hexagonal Ti₅Si₃ (space group No. 193), vacancy-assisted potassium migration, Ti-site substitutional–vacancy pair, vacancy also on the Ti site | r2SCAN meta-GGA (remark: not checked against measurements) | impurity–vacancy binding energy (positive if attractive): 0.54 eV
the second transition state in the aqueous cleavage of the Cd-Se bond of Cd(OH)(H2O)2-SeH (a cluster model of CdSe) by HCl, 3 further explicit waters, etchant at 1 mol/L, its parts already together, a path on which the metal first binds the new group; at this point: Cd-Se breaks | B3LYP-D4/C-PCM | r(Cd–Se_leaving): 3.651 Å | imaginary frequency magnitude: 48 1/cm
alpha-GaN, iron-fluorine pair (Fe_Ga–F_N), charge +1, spin 2, about Cs symmetry, nucleus: Ga with 4 N at 1.94 to 1.95 Å, 3.01 Å from the atom with the most spin, mean of 2 alike | PBEsol on HSE06 geometries (remark: the isotropic part lacks core polarization) | gallium-69 contact hyperfine constant: 11.4 MHz | ⁶⁹Ga anisotropic hyperfine parameter b (A∥ = a + 2b): 1.13 MHz
cubic Nb (space group No. 229), vacancy-trapped fluorine | r2SCAN+rVV10 on rescaled r2SCAN geometries (remark: not checked against measurements) | log₁₀(N_vac/N_host) for a trapped F fraction of 0.5 at T = 100 °C: -23.1 | log₁₀(N_vac/N_host) for a trapped F fraction of 0.5 at T = 400 °C: -13.0 | log₁₀(N_vac/N_host) for a trapped F fraction of 0.5 at T = 800 °C: -8.3
formation of Rh(acac)* and O* from RhO(acac)* on the Rh(100) facet, acac: acetylacetonate | harmonic transition-state theory on rev-vdW-DF2 (remark: this method missed its lab check on barriers) | log10 of the forward rate coefficient in s⁻¹ at 200 °C: 7.4 | log10 of the forward rate coefficient in s⁻¹ at 300 °C: 8.4 | log10 of the forward rate coefficient in s⁻¹ at 400 °C: 9.1 | log₁₀(k_−1/s⁻¹), reverse step, per site with θ = 1 for each reacting adsorbate, T = 300 °C: 8.2
aqueous conversion of [Te(C2H3O2)(OH)3(H2O)] (distorted square pyramidal, singlet, ligand bound by 1 carboxyl O) to [Te(C2H3O2)(OH)3] (seesaw, singlet, ligand bound by 1 carboxyl O), balanced by liquid water; ligand, in any protonation state: acetate | r2SCAN-D4/SMD//B3LYP-D4 with no outer waters (remark: not checked against measurements) | standard Gibbs energy difference (products − reactants) at 25 °C: -3.4 kJ/mol
tin substituting for indium together with added fluorine near the amorphous HfO₂/amorphous In₂O₃ interface, at a depth of 6.6 Å in amorphous In₂O₃ from interface 1 | HSE06 hybrid DFT (remark: one site in one model; shallow levels aren't counted; the passivant doesn't stay bonded at the defect; includes a wider rearrangement of the stack) | most stable defect charge state with the Fermi energy at the amorphous In₂O₃ valence-band edge: 2 e | stable charge q with the Fermi energy at the amorphous In₂O₃ conduction-band edge: 0.00 e
orthorhombic Si₂N₂O (space group No. 36), phosphorus-boron pair (P_Si–B_Si), charge -1, spin 1/2, about C1 symmetry, nucleus: Si with 1 O at 1.63 Å and 3 N at 1.71 to 1.73 Å, 4.65 Å from the atom with the most spin | DD-PBE0 on HSE06 geometries (remark: this charge is never the stable one; the isotropic part lacks core polarization) | ²⁹Si isotropic hyperfine coupling constant: -13.1 MHz | anisotropic HF interaction constant b for ²⁹Si (defined by A∥ = a + 2b): -1.33 MHz
a-InGaZnO (In:Ga:Zn = 3:1:1), O atom (of a hydroxyl; neighbours Zn at 2.10 Å (which has 3 O), In at 2.30 Å (6 O), In at 2.36 Å (6 O); H at 0.981 Å; 0.98 Å from the defect) at interstitial H (charge -1; as a hydroxyl; nearest metals In at 2.6 Å, Zn at 2.8 Å, In at 2.8 Å, In at 2.9 Å and In at 3.0 Å) | HSE06 ΔSCF on r2SCAN geometries (remark: a learned potential made the glass; it may ionize in a larger cell; metals trap two of the electrons, and in HSE06 such forms are almost never as stable as charge +1; includes a lasting rearrangement of the glass; without the cell's charged background, about 0.2 eV higher per unit of positive charge) | O 1s core-level shift (CLS) from the mean O binding energy in the pristine film: 0.96 eV
gaseous Co(CO)(NO)(PMe3), name: carbonyl(nitrosyl)(trimethylphosphine)cobalt | r2SCAN-D4//ωB97X-D3(BJ) (remark: not checked against measurements) | first vertical ionization energy: 6.90 eV | adiabatic ionization energy: 6.75 eV | vertical electron affinity: 0.74 eV | adiabatic electron affinity: 1.14 eV | E(neutral) − E(anion) at the anion's equilibrium geometry: 1.52 eV
polar orthorhombic Hf₀.₅Zr₀.₅O₂(111) thin film (space group Pca2_1) with iridium (111) top and bottom electrodes shorted together, 6 cation planes thick, ordered alloy, fcc Ir strained to fit the film, abrupt single-domain model, polarization counted from cubic fluorite, with 1/2 N added for each outermost cation at its top interface, polarized away from the top interface | RPBE on r2SCAN+rVV10 geometries (remark: not checked against measurements) | ΔΦBn (top interface, vs. stoichiometric interface): 0.63 eV
InGaZnO₄ (amorphous, surface OH: 6.9 nm⁻²), band of the O-H stretch of hydrogen-bonded OH bonded to Ga and In (one mode per cell) at the reacting site before the step O-H* + AlMe3 → O-AlMe2* + CH4, lateral cell size 1.2 nm² | DFT (PBEsol) (remark: such values missed their lab check in r2SCAN+rVV10; one small patch, and a learned potential made the glass) | vibrational frequency in the harmonic approximation: 3112 1/cm
amorphous Ga-Zn-O with Ga:Zn = 1:5, O atom (neighbours Ga at 1.84 Å (which has 4 O), Zn at 1.88 Å (4 O), Zn at 1.91 Å (4 O)), sample 4, generated by quenching, no defect introduced | r2SCAN meta-GGA (remark: not checked against measurements; a learned potential made the glass) | initial-state contribution to the O 1s binding energy shift from the average over O atoms in the defect-free film: -0.18 eV
gas-phase ligand exchange SiH₂Cl₂ + Si(CH₃)₃(N(CH₃)₂) → SiHCl₂N(CH₃)₂ + SiH(CH₃)₃ | PBE0-D3(BJ)//ωB97X-D3(BJ) (remark: not checked against measurements; part of the path wasn't followed, so the barrier may be higher) | ΔH‡ (298 K, singlet path, vs. separated reactants): 80.1 kJ/mol
monoclinic Ga₂O₃, vacancy-beryllium pair (v_O–Be_Ga), charge -1, at a 6-fold site of Ga and a 3-fold site of O, C1 but nearly Cs symmetry, local vibrational mode: the 2nd highest of 2 | HSE06 at r2SCAN's lattice (remark: its lab check passed, but had no case like this) | vibrational frequency in the harmonic approximation: 883 1/cm
the reaction MoBr* → Mo* + Br* on Si-terminated tetragonal MoSi2(112) precovered with 12.1 O per nm², 1.24 nm² cell | harmonic transition-state theory on r2SCAN+rVV10//rev-vdW-DF2 (remark: the same calculation in rev-vdW-DF2 missed its lab check on clean surfaces' barriers; the surface itself rearranges; the layer rearranges into a higher form than its reference, and a lower one may exist; an adsorbed atom has sunk below the surface; the layer has a lower arrangement that the search missed; may include a further rebuilding of the surface) | log₁₀(k_−1/s⁻¹), reverse step, per site with θ = 1 for each reacting adsorbate, T = 300 °C: 4.0
the reaction PH3* → PH2* + H* on Al/Cu-terminated θ-CuAl2(101) | rev-vdW-DF2 (remark: not checked against measurements) | reaction energy E_rxn, non-interacting separate adsorbates: -0.45 eV
cubic PtAl₂ (space group No. 225), fluorite structure, uniaxial compression along [110], other stress components relaxed | r2SCAN meta-GGA | relative volume change at 0.8% compressive strain: -0.2 % | relative volume change at 2% compressive strain: -0.5 % | relative volume change at 4% compressive strain: -0.9 % | relative volume change at 5% compressive strain: -1.0 %
hexagonal Zr₄Al₃ (space group No. 191), vacancy-nitrogen pair (v_Al–Nᵢ) | PBEsol + defect scattering theory (remark: not checked against measurements) | Tr(Δρ0)/(3c) (c → 0): 40.5 μΩ cm per at.%
O3 adsorbed on GaAs(100)-(2×2), ending in As-S pairs, coverage 0.78 per nm², intact | r2SCAN+rVV10 (remark: at best metastable, as a reacted form is lower in r2SCAN+rVV10) | net Bader charge of the adsorbate: -1.20 e | vacuum level shift ΔE_vac due to adsorption: 0.49 eV
argutite (GeO₂), platinum dopant on a germanium site, N↑ − N↓ equivalent to 1 μB at q = +1 and 0 μB at q = 0 | HISS (remark: such values missed their lab check) | lattice relaxation energy in charge state +1, starting from the relaxed structure of charge state 0: 0.77 eV | Huang–Rhys S of the final charge state +1 after a vertical transition at the geometry of charge state 0: 10 | ħω_eff, charge state q = +1, along the +1/0 configuration coordinate: 70 meV | lattice relaxation energy in charge state 0, starting from the relaxed structure of charge state +1: 0.82 eV | Huang–Rhys S of the final charge state 0 after a vertical transition at the geometry of charge state +1: 10 | ħω_eff, charge state q = 0, along the +1/0 configuration coordinate: 73 meV
amorphous Ga-Zn-O with Ga:Zn = 2:1, O atom (bonded to 2 Ga and 2 Zn; 3.16 Å from the defect) at an O vacancy holding one H (charge +1; as H on metal; the missing O was bonded to 3 Ga; nearest metals Ga at 1.7 Å, Ga at 2.1 Å, Ga at 3.0 Å, Ga at 3.0 Å and Zn at 3.1 Å) | r2SCAN meta-GGA (remark: not checked against measurements; a learned potential made the glass; without the cell's charged background, about 0.2 eV higher per unit of positive charge; with the core hole its sign may differ) | initial-state contribution to the O 1s binding energy shift from the average over O atoms in the defect-free film: -0.02 eV | initial-state chemical shift of the O 1s XPS binding energy from the same atom's defect-free value: 0.07 eV
amorphous In-Ga-O with In:Ga = 3:1, O atom (bonded to 2 In and 1 Ga at 1.86 to 2.18 Å), sample 8, generated by quenching, no defect introduced | HSE06 on r2SCAN geometries (remark: such values missed their lab check; a learned potential made the glass) | C_Q (e²qQ/h) of ¹⁷O: 4.27 MHz
cubic In₂O₃, sodium dopant on an indium site, In site with C2 symmetry, charge state -2, free-carrier scattering neglected, defect concentration 1 × 10²⁰ cm⁻³ | r2SCAN + T-matrix and Boltzmann transport (remark: this method missed its lab check on dopants that give free carriers; the change in the bonds probably reaches beyond the atoms calculated) | mean inverse phonon lifetime at 0.5 THz from the defect mass difference alone: 0.0098 ns⁻¹ | mean inverse phonon lifetime at 1 THz from the defect mass difference alone: 0.15 ns⁻¹ | mean inverse phonon lifetime at 1.5 THz from the defect mass difference alone: 0.69 ns⁻¹ | mean inverse phonon lifetime at 2 THz from the defect mass difference alone: 2.0 ns⁻¹ | mean inverse phonon lifetime at 3 THz from the defect mass difference alone: 9.5 ns⁻¹ | mean inverse phonon lifetime at 4 THz from the defect mass difference alone: 33 ns⁻¹
HCOOH* → HCOO* + H*, Ru(10-15), 1.2 chd nm⁻² precoverage, 1.69 nm² cell, chd: 1,3-cyclohexadiene | rev-vdW-DF2 (remark: not checked against measurements) | reaction energy E_rxn, non-interacting separate adsorbates: -1.27 eV
hydroxylated α-Al2O3(0001), with 15.3 bridging OH per nm², O atom (in a molecule with no bond to the surface; bonded to C; accepting 2 H bonds from O) of intact adsorbed tBuCOOH, coverage 0.73 per nm² | PBEsol ΔSCF on r2SCAN+rVV10 geometries (remark: not checked against measurements) | core-level O 1s binding-energy shift (relative to O bonded to C in gaseous tBuCOOH): -1.48 eV
CH₃CH₂I* → CH₂CH₂I* + H* on Mo(110) precovered with 5.3 I/nm², simulation cell of 1.12 nm² in the surface plane | harmonic transition-state theory on RPBE//rev-vdW-DF2 (remark: the barrier may be too high, as the path starts above the reactants' lowest state; the saddle is mainly another motion than the bond's breaking; further bonds break past the saddle; the reactant is unbound in this method, so this means little) | log10 of the forward rate coefficient in s⁻¹ at 200 °C: 4.3 | log10 of the forward rate coefficient in s⁻¹ at 300 °C: 5.7 | log10 of the forward rate coefficient in s⁻¹ at 400 °C: 6.8
amorphous In-Zn-O with In:Zn = 1:3, O atom (bonded to 4 Zn; 2.90 Å from the defect) at an O vacancy (charge 0; the missing O was bonded to 1 In and 3 Zn; nearest metals Zn at 1.6 Å, Zn at 1.8 Å, Zn at 1.8 Å, In at 2.6 Å and Zn at 3.1 Å) | r2SCAN meta-GGA (remark: such values missed their lab check; a learned potential made the glass) | C_Q (e²qQ/h) of ¹⁷O: 0.91 MHz | asymmetry parameter η of the electric field gradient tensor: 0.64
Zr transport along the coincidence interface of Cu(111) with Ti(0001), 4:3 surface unit cells, twist angle 30°, in-plane strain in Ti of -0.6% and -0.6% | RPBE (remark: the same calculation in r2SCAN missed its lab check; an idealized interface; may depend on the cell's width) | Em(Zr_Cu–V_Cu) along [-101]: 0.71 eV | Em(Zr_Cu–V_Cu) along [1-21]: 0.71 eV | Em(Zr_i) along [-101], interstitial or interstitialcy: 1.35 eV | Em(Zr_i) along [1-21], interstitial or interstitialcy: 1.35 eV
aqueous Ti-O scission with F⁻ as the etching species (Ti(OH)₃-OTi(OH)₃ cluster for TiO₂), no extra explicit H2O, [etchant] = 1 M, pathway where the new group coordinates to the metal first | r2SCAN-D4/SMD//B3LYP-D4 (remark: this method missed its lab check; includes the metal's uptake of water; the metal may hold too few waters; with so few waters the separated reactants lie too high, so the etchant seems too reactive; forms with a further bridge, which can be much lower, were left out) | ΔG of the reactant complex vs. separated reactants (25 °C): -83.9 kJ/mol | relative Gibbs energy of TS1 (Ti-F formation, 25 °C, separated reactants taken as zero): -67.2 kJ/mol | intermediate free energy referenced to the free reactants (bond not yet broken, entering group other than water bonded to the metal, 25 °C): -100.2 kJ/mol | ΔG_TS2 relative to the free reactants (Ti-O breaking, T = 25 °C): -53.7 kJ/mol | relative free energy of the product complex (PC) at 25 °C, with the sum of the isolated reactants set to zero: -72.0 kJ/mol
otherwise clean Si(001)-2×1, with its top layer of Ge, reaction AsH* → As* + H* (decomposition of an adsorbed fragment; the group's H moves to a surface Ge atom that is bonded to its site) bridging neighbouring atoms of two dimers in one row (Ge and Ge), 2.36 nm² cell | r2SCAN+rVV10 (remark: not checked against measurements) | E_rxn: 0.27 eV | reaction energy (to the product, at the best site found): -0.73 eV
NaCl (space group Fm-3m), in tension along [111], other stresses relaxed | DFT (PBEsol) (remark: the same calculation in r2SCAN missed its lab check; in r2SCAN an instability sets in before the peak) | ideal tensile strength (ITS, first local maximum in true stress): 12.3 GPa